With WC, we obtain for TiGe2O6 in P-31m an incompressibility of 235 GPa.
Calculations on RbLiSeO4 in F-43m with r²SCAN yield an effective mass of electrons of 0.64 m0.
With GGA-PBEsol, we obtain for CuAg2Al3S6 in No. 5 a volume per atom of 19.7 A^3/atom.
Calculations on HfGaAl2 in No. 123 with GGA-PBEsol yield a D(E) averaged from about 0.2 eV below to about 0.2 eV above EF of 0.446 states/eV per atom, a Voigt–Reuss–Hill shear modulus of 55.84 GPa, an E_Hill of 142.8 GPa, an elastic stiffness coefficient c11 of 176.0 GPa, an elastic stiffness coefficient c12 of 85.06 GPa and an elastic stiffness coefficient c13 of 73.64 GPa.
Calculations on Cu2CdSiS2Te2 in No. 5 with WC yield an effective mass of electrons of 0.10 m0.
Calculations on Ti6Mo3WAl2 in I4mm with GGA-PBEsol yield an aggregate compressional wave velocity VP of 5.572 km s⁻¹, a speed of sound (shear waves, polycrystal) of 2.639 km s⁻¹ and a Debye temperature derived from elastic moduli of 353.5 K.
Calculations on TiMoCu2 in No. 44 with HSE yield a formation energy per atom of 0.27 eV atom⁻¹.
Calculations on Y2Sc2As3S in No. 65 with BEEF-vdW yield a formation energy per atom of -1.56 eV atom⁻¹.
With r²SCAN, we obtain for MgLu2IrO6 in No. 148 a magnetic moment of 0.10 μB/atom.
Calculations on CaRhSi3 in I4mm with optB88-vdW (remark: doubtful: it includes the strain energy of another functional's geometry) yield a formation energy per atom of -0.59 eV atom⁻¹.
With r2SCAN+rVV10, we obtain for Zr2GeS5Te in No. 8 a mean nearest-neighbour (NN) distance of germanium for a coordination number of 6 of 2.686 Å and a mean nearest-neighbour (NN) distance of zirconium for a coordination number of 6 of 2.643 Å.
Calculations on SrCa2Al2As4 in No. 12 with PET-OMat-S (machine-learned potential) yield a min. optical phonon freq. at Γ (imag. as negative) of 79.50 cm^-1.